Computed values

Task: estimate the DFT (PBEsol) result for W5Mo4 (space group No. 12).
Answer: electronic DOS in a window of about ±0.2 eV centered on the Fermi energy 0.536 states/eV per atom

Q: What does DFT (PBEsol) give for BaAs (space group No. 194)?
A: The electronic DOS in a window of about ±0.2 eV centered on the Fermi energy is 0.679 states/eV per atom and the Fermi-surface average of vF is 3.255 10⁵ m/s.

Task: estimate the DFT (PBEsol) result for NiMn4Ta5 (space group No. 123) (at 4 GPa).
Answer: electronic DOS in a window of about ±0.2 eV centered on the Fermi energy 0.569 states/eV per atom

Q: What does BEEF-vdW give for BiP (space group No. 166) (at 0.5 GPa)?
A: The electronic DOS in a window of about ±0.2 eV centered on the Fermi energy is 0.092 states/eV per atom.